Within RPBE on r²SCAN geometries, K migration by the vacancy mechanism in MoC [P-6m2] (on Mo's site, paired with a vacancy of Mo) (remark: not checked against measurements; the host rearranges differently round the pair and the lone vacancy) is found to have a binding energy of the solute–vacancy pair (positive values mean binding) of 3.17 eV. Vacancy-mediated Ge diffusion in trigonal diniobium nitride [P-31m] (substitutional on the Nb site, paired with V_Nb) was studied in optB86b-vdW on r²SCAN geometries (remark: not checked against measurements), where its binding energy of the solute–vacancy pair (positive values mean binding) equals 0.79 eV. Within optB86b-vdW on r²SCAN geometries, Li migration by the vacancy mechanism in AuAl2 [Fm-3m] (on Al's site, paired with a vacancy of Al) (remark: not checked against measurements) is found to have a binding energy of the solute–vacancy pair (positive values mean binding) of 0.13 eV. Within r2SCAN, vacancy-mediated Cu diffusion in hexagonal tantalum nitride [P-62m] (substitutional on the Ta site, paired with V_Ta) (remark: not checked against measurements; may not be converged with the cell's size) is found to have a binding energy of the solute–vacancy pair (positive values mean binding) of -0.25 eV. Cr migration by the vacancy mechanism in ZrB2 [P6/mmm] (on Zr's site, paired with a vacancy of Zr) was studied in optB86b-vdW on r²SCAN geometries (remark: not checked against measurements; may not be converged with the cell's size), where its binding energy of the solute–vacancy pair (positive values mean binding) equals 0.36 eV. V migration by the vacancy mechanism in Ti2N [P42/mnm] (on Ti's site, paired with a vacancy of Ti) was studied in RPBE on r²SCAN geometries (remark: not checked against measurements), where its binding energy of the solute–vacancy pair (positive values mean binding) equals 0.13 eV. Within RPBE on r²SCAN geometries, vacancy-mediated Fe diffusion in cubic ScAl intermetallic [Pm-3m] (substitutional on the Al site, paired with V_Al) (remark: not checked against measurements) is found to have a binding energy of the solute–vacancy pair (positive values mean binding) of 0.05 eV. Vacancy-mediated Ga diffusion in cubic rhodium aluminide [Pm-3m] (substitutional on the Al site, paired with V_Al) was studied in RPBE on r²SCAN geometries (remark: not checked against measurements), where its binding energy of the solute–vacancy pair (positive values mean binding) equals 0.11 eV. Within PBEsol on r²SCAN geometries, vacancy-mediated Be diffusion in hexagonal tantalum diboride [P6/mmm] (substitutional on the Ta site, paired with V_Ta) (remark: not checked against measurements) is found to have a binding energy of the solute–vacancy pair (positive values mean binding) of 0.34 eV. Within optB86b-vdW on r²SCAN geometries, La migration by the vacancy mechanism in W2C [P-31m] (on W's site, paired with a vacancy of W) (remark: not checked against measurements) is found to have a binding energy of the solute–vacancy pair (positive values mean binding) of 2.32 eV. Rh migration by the vacancy mechanism in Ta2N [P-31m] (on Ta's site, paired with a vacancy of Ta) was studied in RPBE on r²SCAN geometries (remark: not checked against measurements), where its binding energy of the solute–vacancy pair (positive values mean binding) equals 0.37 eV. Vacancy-mediated Be diffusion in cubic platinum dialuminide [Fm-3m] (substitutional on the Al site, paired with V_Al) was studied in RPBE on r²SCAN geometries (remark: not checked against measurements), where its binding energy of the solute–vacancy pair (positive values mean binding) equals 0.01 eV. Within PBEsol on r²SCAN geometries, vacancy-mediated Al diffusion in hexagonal vanadium nitride [P-6m2] (Al substituting for N together with an N vacancy as the initial state, whose lowest-energy solute-vacancy complex places Al on an V site) (remark: not checked against measurements; a structure wasn't relaxed in its final electronic state; the host rearranges differently round the pair and the lone vacancy) is found to have a binding energy of the solute–vacancy pair (positive values mean binding) of 0.73 eV. Within RPBE on r²SCAN geometries, Bi migration by the vacancy mechanism in TiAl3 [I4/mmm] (on Al's site, paired with a vacancy of Al) (remark: not checked against measurements) is found to have a binding energy of the solute–vacancy pair (positive values mean binding) of 0.47 eV. Within PBEsol on r²SCAN geometries, vacancy-mediated Na diffusion in cubic OsAl intermetallic [Pm-3m] (substitutional on the Os site, paired with V_Os) (remark: not checked against measurements) is found to have a binding energy of the solute–vacancy pair (positive values mean binding) of 0.39 eV. Be migration by the vacancy mechanism in NbN [P-6m2] (on N's site, paired with a vacancy of N) was studied in PBEsol on r²SCAN geometries (remark: not checked against measurements), where its binding energy of the solute–vacancy pair (positive values mean binding) equals 0.42 eV. Within r2SCAN, vacancy-mediated W diffusion in hexagonal palladium silicide [P-62m] (substitutional on the Pd site, paired with V_Pd) (remark: not checked against measurements) is found to have a binding energy of the solute–vacancy pair (positive values mean binding) of 0.15 eV. Vacancy-mediated Nb diffusion in trigonal Ni2Al3 intermetallic [P-3m1] (substitutional on the Al site, paired with V_Al) was studied in r2SCAN (remark: not checked against measurements; a structure wasn't relaxed in its final electronic state), where its binding energy of the solute–vacancy pair (positive values mean binding) equals 0.41 eV. Within PBEsol on r²SCAN geometries, vacancy-mediated K diffusion in tetragonal Ti2CN [I41/amd] (ordered alloy, substitutional on the Ti site, paired with a Ti vacancy) (remark: not checked against measurements; the host rearranges differently round the pair and the lone vacancy) is found to have a binding energy of the solute–vacancy pair (positive values mean binding) of 1.18 eV. Vacancy-mediated Be diffusion in cubic ruthenium monosilicide [Pm-3m] (substitutional on the Ru site, paired with V_Ru) was studied in optB86b-vdW on r²SCAN geometries (remark: not checked against measurements), where its binding energy of the solute–vacancy pair (positive values mean binding) equals 0.11 eV. Within RPBE on r²SCAN geometries, vacancy-mediated Sb diffusion in orthorhombic dimolybdenum carbide [Pbcn] (replacing molybdenum, paired with a molybdenum vacancy, with a < c < b) (remark: not checked against measurements; the host rearranges differently round the pair and the lone vacancy) is found to have a binding energy of the solute–vacancy pair (positive values mean binding) of 2.05 eV. Within RPBE on r²SCAN geometries, vacancy-mediated Rh diffusion in cubic hafnium nitride [Fm-3m] (substitutional on the Hf site, paired with V_Hf) (remark: not checked against measurements) is found to have a binding energy of the solute–vacancy pair (positive values mean binding) of -0.06 eV. Within PBEsol on r²SCAN geometries, vacancy-mediated Nb diffusion in hexagonal titanium silicon carbide [P63/mmc] (substitutional on the Si site, paired with V_Si) (remark: not checked against measurements) is found to have a binding energy of the solute–vacancy pair (positive values mean binding) of -0.02 eV. Vacancy-mediated Nb diffusion in tetragonal Ru2Al3 intermetallic [I4/mmm] (from substitutional Nb on the Ru sublattice plus an Ru vacancy, the most stable pair having Nb on an Al site) was studied in RPBE on r²SCAN geometries (remark: not checked against measurements; the host rearranges differently round the pair and the lone vacancy), where its binding energy of the solute–vacancy pair (positive values mean binding) equals 0.17 eV.